DFT results

Zn2CoY3 (space group P4/mmm) / AM05 (remark: doubtful: the average over energy may be far from the value at the Fermi level itself, and can even change the other way) / density of states within about 0.2 eV of the Fermi level 0.813 states/eV per atom